compound & case & method & remark & electronic energy of the third intermediate relative to the separated reactants (with the bond whole and a new group other than water on the metal) [kJ/mol] & electronic energy of the fourth transition state relative to the separated reactants (Ga-O breaks) [kJ/mol] & electronic energy of the product complex relative to the separated reactants [kJ/mol] \\
\hline
the aqueous cleavage of the Ga-O bond of Ga(OH)2(H2O)-OSi(OH)3 (a cluster model of a silicate of Ga) by H3PO4 & 3 further explicit waters, etchant at 1 mol/L, a path on which the metal first binds the new group & ωB97M-V/SMD//B3LYP-D4 & this method missed its lab check; includes the metal's uptake of water; the metal may hold too few waters; forms with a further bridge, which can be much lower, were left out & -112.6 & -94.2 & -107.1 \\